DFT results

- PdAg₂Zn₃ (P4/mmm, tetragonal): DFT (r2SCAN) volume 15.0 Å^3/atom
- MFM-300(V(IV)) (C₁₆H₆O₁₀V₂): r2SCAN+rVV10 net magnetic moment μ 0.03 μB per atom
- ZnSeO4·H2O (C2/c): DFT (r2SCAN) average Bader charge of Zn 1.46 e, average Bader charge of H 0.65 e, average Bader charge of Se 3.00 e, average Bader charge of O -1.15 e
- Nb2Te (C2/m): DFT (r2SCAN) ε1 at 633 nm 3.7, absorptive part ε2 of the complex permittivity for 633 nm light 22
- Hf₃Co₄As₄ (Pm, monoclinic): DFT (r2SCAN) net magnetic moment μ 0.32 μB per atom
- CaNiIn₄ (Pmma, orthorhombic): DFT (r2SCAN) unscreened Drude plasma energy 4.07 eV, lowest bare plasma energy over all polarisations 3.33 eV, lowest-energy plasmon 11.99 eV, localized surface plasmon resonance quality factor −ε1/ε2 at 633 nm 0.51, solar absorptance αs (opaque) 34 %, T_vis of a 10 nm film 17 %
- Li₄Fe₂Cr₃Ti₃O₁₆ (P1, triclinic): r2SCAN+U average Bader charge of Li 0.89 e, average Bader charge of Fe 1.95 e, average Bader charge of Cr 1.92 e, average Bader charge of Ti 2.36 e, average Bader charge of O -1.27 e
- Li₂Cu₂PuSe₄ (C2/m, monoclinic): DFT (r2SCAN) ⟨V_Bader⟩(Li) 4.4 Å³, ⟨V_Bader⟩(Cu) 13.9 Å³, ⟨V_Bader⟩(Pu) 19.4 Å³, ⟨V_Bader⟩(Se) 32.8 Å³